formula & system & theory & remark & surface binding energy of the solute relative to a substitutional site in bulk Mo, negative for binding, at the most stable site on either fracture surface [eV] \\
\hline
Au at the Σ3 (112)[1-10] symmetric tilt grain boundary in bcc Mo & one solute atom per 0.73 nm² & r²SCAN & not checked against measurements & -2.10 \\